{"compound": "Mo2Ta2HfC5", "space_group": "C2/m", "method": "PBE", "remark": "doubtful", "near-Fermi-level density of states (DOS, window half-width ≈ 0.2 eV) [states/eV per atom]": 0.284}
{"compound": "NbWO4", "space_group": "P-6m2", "system": "Al-on-Nb substitution, 1 in 4", "method": "LDA", "remark": "doubtful: it includes the strain energy of another functional's geometry", "substitution energy [eV]": 1.18}
{"compound": "ordered In0.5Ga0.5Te", "space_group": "P63mc", "system": "two-dimensional (2D) nanosheet, 1 layer", "method": "PET-OMat-S+D3(BJ) (machine-learned potential)", "cleavage energy [J/m2]": 0.31}
{"compound": "NbTiSi4", "space_group": "F222", "system": "neutral Ti-on-Nb antisite defect, 36-atom cell, from the pure elements", "method": "r2SCAN", "ΔEf [eV]": -0.01}
{"compound": "beta-Ge3N4", "system": "neutral vacancy on the N sublattice (site 2 of 2), 28-atom cell", "method": "HSE06", "remark": "doubtful", "net magnetic moment of the simulation cell (spin only) [μB]": 0.250, "largest local spin magnetic moment μ_spin [μB]": 0.036}
{"compound": "ordered In0.25Ga0.75Te0.5Se0.5", "space_group": "P3m1", "system": "neutral vacancy on the Te sublattice (site 1 of 2), 32-atom cell, from the pure elements", "method": "SevenNet-l3i5+D3(BJ) (machine-learned potential)", "ΔEf [eV]": 2.17}
{"compound": "ordered ZnS0.8Te0.2", "space_group": "I-4m2", "method": "PBEsol", "lattice constant a [Å]": 3.904, "cell length c [Å]": 27.32, "density ρ [g/cc]": 4.648, "average nearest-neighbor distance ⟨dNN⟩ [Å]": 2.363, "separation of the closest pair of atoms [Å]": 2.339}
{"compound": "SnSiO4", "space_group": "C2221", "method": "PBEsol", "remark": "without LO-TO splitting", "maximum zone-center phonon frequency (no LO-TO splitting) [cm⁻¹]": 1036}
{"compound": "ordered Sn0.5Ge0.5", "space_group": "P3m1", "system": "As-on-Ge substitution (site 2 of 3), 1 in 12", "method": "r2SCAN", "remark": "doubtful: it includes the strain energy of another functional's geometry", "substitution energy [eV]": 0.17}
{"compound": "NiPtFe2 (110)", "space_group": "Pmmm", "system": "4.2 Å film", "method": "PBEsol", "net magnetic moment μ [μB per atom]": 1.78}
{"compound": "InSc3Al2N6", "space_group": "P3m1", "system": "Pb substituting for Sc (site 2 of 3), 1 in 9", "method": "PBE", "net magnetic moment of the simulation cell (spin only) [μB]": 1, "largest local spin magnetic moment μ_spin [μB]": 0.185}
{"compound": "Ni2SbPS6", "space_group": "P31m", "system": "sheet, 1 layer", "method": "rev-vdW-DF2", "largest local spin magnetic moment μ_spin [μB]": 0.583}